Computed values

| Compound | Symmetry | System | Functional | Remark | Result |
|---|---|---|---|---|---|
| 4H-silicon carbide | P6$_{3}$mc | substitutional Ge impurity at the Si site complexed with a substitutional P impurity at the Si site (Ge$_{\mathrm{Si}}$–P$_{\mathrm{Si}}$), 4H polytype, charge +1, on the Si site with 4 C at 1.89 to 1.90 Å and the Si site with 4 C at 1.88 to 1.89 Å, atom: C with 1 P at 1.81 Å, 2 Si at 1.91 Å and 1 Ge at 1.99 Å, 1.8 Å from the defect | r²SCAN ΔSCF | such values missed their lab check | C 1s XPS chemical shift vs. the equivalent site in the defect-free crystal 1.16 eV; C 1s XPS chemical shift vs. the mean of all carbon sites in the defect-free crystal 1.18 eV; initial-state contribution to the C 1s core-level shift relative to the same site in the perfect crystal 1.30 eV; screening contribution to the C 1s binding-energy shift with respect to the corresponding site in the pristine crystal -0.14 eV |
| freestanding Hf$_{0.5}$Zr$_{0.5}$O$_{2}$ membrane with (111) faces and 6 cation layers, derived from the polar oIII polymorph (Pca2_1) | - | polar axis c, Hf and Zr in alternate planes, with 1 × (OH⁻ added on the positive face and H⁺ added on the negative face), doped with 1 Ti for Hf per 45 Å² cell, dopants in the outermost cation layer at the polarization's negative face | LDA on r²SCAN+rVV10 geometries | not checked against measurements; sensitive to the arrangement of H | vacuum-level offset of the doped film minus that of the undoped film (positively polarized surface relative to negatively polarized surface) -0.11 eV |
| transfer of one hydrogen atom from (CH3)2NNH2* to the surface, leaving CH3N(CH2)NH2*, on Mo(110) initially covered with 2.3 Cp rings/nm² | - | A = 1.75 nm² | optB88-vdW//rev-vdW-DF2 | the same calculation in rev-vdW-DF2 missed its lab check on clean surfaces' barriers; any barrier to entering the layer is left out | transition-state energy referenced to the vapor-phase reactant -0.67 eV |
| O-vacancy defect near the interface of an amorphous ZrO$_{2}$ film on amorphous Al$_{2}$O$_{3}$ | - | 0.6 Å into the amorphous ZrO2 from interface 1, total charge +2, reaction: H in the O vacancy + H on a nearby anion → the vacancy + H2 | HSE | one path at one site in one model; the vacancy has moved by the end; the reactants have a lower arrangement; the products have a lower arrangement; not checked against measurements | ΔE = E$_{final}$ − E$_{initial}$ -1.03 eV |
| CaMgSi$_{2}$O$_{6}$ (amorphous) | - | one H2O molecule, at the top of the barrier in one periodic cell's bottleneck, closest contact 1.53 Å between H of the gas and O of the glass, opening centred 1.93 Å from the nearest atom of the undisturbed structure | r²SCAN+rVV10 | a learned potential made the glass; bonds of the glass change; for the intact gas, which may also react with the glass; a lower path may be missing | 7th highest harmonic frequency of the guest (host atoms fixed) 400 cm^-1; 8th highest harmonic frequency of the guest (host atoms fixed) 340 cm^-1 |
| gaseous NbPhCl4⁺ | - | doublet, cation of: tetrachloro(phenyl)niobium | ωB97X-D3(BJ) | - | net Hirshfeld charge on the Nb atom 0.76 e; Hirshfeld group charge of Ph 0.47 e; lowest Cl Hirshfeld atomic charge -0.09 e; most positive Hirshfeld charge on a single Cl atom -0.04 e; net Hirshfeld spin population at the Nb site 0.04; Hirshfeld group spin population of the phenyl fragment 0.77 |
| a-Ga$_{2}$O$_{3}$ | - | Ga atom (bonded to 4 O; 3.36 Å from the defect) at an O vacancy (charge +2; the missing O was bonded to 4 Ga; nearest metals Ga at 2.1 Å, Ga at 2.2 Å, Ga at 2.3 Å, Ga at 2.5 Å and Ga at 3.4 Å) | LAK on r²SCAN geometries | such values missed their lab check; a learned potential made the glass | ⁷¹Ga QCC (C_Q) 12.9 MHz |
| a-InGaO (In:Ga = 1:2) | - | O atom (bonded to 1 In and 2 Ga at 1.84 to 2.14 Å), quenched, defect-free, sample ID 6 | LAK on r²SCAN geometries | such values missed their lab check; a learned potential made the glass | ¹⁷O QCC (C_Q) 6.33 MHz |